Computed values

Formula  Symmetry  System  Method  Remark  Result  observed
trigonal ScInGaN3  P3m1, no. 156  at 12 GPa  r2SCAN  -  calculated smallest direct gap 2.456 eV  -
orthorhombic ordered In0.75Al0.25P0.75As0.25  Amm2, no. 38  -  r2SCAN  -  lowest optical phonon at the zone centre (negative if imaginary) 53.98 cm⁻¹; mean electronic relative permittivity 9.319; long-wavelength refractive index (mean over directions) 3.053  -
RuCo2GeSi2  P4mm  -  HISS  -  density of states within about 0.2 eV of the Fermi level 0.138 states/eV per atom; spin polarisation near the Fermi level 10.00 %; largest spin moment on one atom 1.193 μB  -
tetragonal CaAgZnSi2  I-4m2, no. 119  biaxially strained by -1.5% in the (001) plane  PBEsol  -  density of states within about 0.2 eV of the Fermi level 0.192 states/eV per atom; energy relative to the unstrained cell 3.957 meV/atom; mean in-plane stress, positive in tension -2.309 GPa  -
cubic CaMgSi  F-43m, no. 216  -  PBEsol  -  elastic constant C44 26.04 GPa; Poisson's ratio (Hill average) 0.221; longitudinal speed of sound in a polycrystal 6.544 km/s; transverse speed of sound in a polycrystal 3.914 km/s; elastic Debye temperature 441.8 K  -
rhombohedral GaS  R-3m, no. 166  -2% [11-20] uniaxial strain  PBEsol on HSE06 bands+SOC  -  electron mobility at 300 K (mean over directions) 86.72 cm²/(V s); electron mobility at 300 K (along the stress) 54.21 cm²/(V s); electron mobility at 300 K (across the stress, on average) 103.0 cm²/(V s); hole mobility at 300 K (mean over directions) 62.33 cm²/(V s); hole mobility at 300 K (along the stress) 15.57 cm²/(V s); hole mobility at 300 K (across the stress, on average) 85.71 cm²/(V s)  GaS (P63/mmc): electron mobility 25 cm²/(V s) (single crystal, 298 K, Hall mobility, n-type, under illumination, photo-Hall effect), hole mobility 5 cm²/(V s) (single crystal, 298 K, Hall mobility, p-type, under illumination, photo-Hall effect)
orthorhombic Fe5Sn  Cmmm, no. 65  -  TM  doubtful: it includes the strain energy of another functional's geometry  formation energy 0.05 eV per atom  -
monoclinic FrAu2CuS2  C2/m, no. 12  -  r²SCAN+D3(BJ)  -  mean electronic relative permittivity 4.965; long-wavelength refractive index (mean over directions) 2.228  -
Mg4BeCdTe6  Cm  -  optPBE-vdW  -  hole mass (harmonic mean over directions) 0.439 m_e; energy of mixing from Be5CdTe6 and Mg5CdTe6 in the P31m structure 15.06 meV/atom  -
tetragonal HfNi2Si2  I4/mmm, no. 139  using the TiNi2Si2 cell parameters  r2SCAN  without LO-TO splitting  highest zone-center phonon 540 cm⁻¹  -
BaPb3Se4  Cmmm  -  SCAN  -  volume 31.0 Å³ per atom  -
MoWSe3Te  P3m1  -  HSE06+D3(BJ)  -  calculated band gap 0.98 eV  -